Computed values

* tetragonal LiYAs in P4/nmm: GGA-PBE atomic volume 19.8 Å³/atom